{"compound": "C4H6O2", "space_group": "P21/c", "method": "r2SCAN+D3(BJ)", "volume [Å³ per atom]": 9}
{"compound": "monoclinic gadolinium orthoniobate", "system": "uniaxial strain ε = -1% along [010]", "method": "GGA-PBEsol", "volume [Å³ per atom]": 12}